Calculated properties

Formula & Space group & System & Method & Result & measured \\
\hline
rhombohedral Bi & - & +0.75% uniaxial strain along [11-20] & r2SCAN & a-axis length 4.535 Å; lattice parameter c 12.31 Å; density 9.446 g/cc; mean NN distance 3.072 Å; minimum first-shell distance around Bi 3.072 Å; longest Bi bond length in the first coordination shell 3.627 Å & unstrained Bi (rhombohedral, R-3m): a = 4.546 Å, density = 9.8 g/cm³ (298 K) \\
C$_{18}$H$_{14}$O$_2$Se$_2$ & P-1 & at 1 GPa & r2SCAN+D3(BJ) & a-axis length 3.735 Å; unit-cell parameter b 9.882 Å; lattice parameter c 10.48 Å; density 1.958 g/cc; mean NN distance 1.173 Å; minimum first-shell distance around Se 1.866 Å & - \\
Pb$_2$SnHgSe$_4$ & P2/m & - & r2SCAN & a-axis length 7.381 Å; unit-cell parameter b 4.263 Å; lattice parameter c 7.410 Å; density 7.952 g/cc; mean NN distance 2.979 Å; interaxial angle β in the conventional cell 109.9 ° & - \\
Cd6MgZnS6Se2 & Fmm2 & +1.2% biaxial strain in the (010) plane & r2SCAN & a-axis length 8.376 Å; unit-cell parameter b 8.182 Å; lattice parameter c 23.70 Å; density 4.558 g/cc; mean NN distance 2.506 Å; minimum first-shell distance around Zn 2.370 Å & - \\